Calculated properties

## initially bare TiN(100), after adsorbing 11.2 O per nm², 0.71 nm² cell
r2SCAN+rVV10 results
remark: a rebuilt layer, which a real surface needn't reach; from a provisional projection; the slab may be too thin
mean ICOHP per O–Ti bond, added O with 2 Ti neighbours: -6.08 eV
ICOBI bond index of the O–Ti bonds, averaged over added O with Ti coordination number 2: 0.96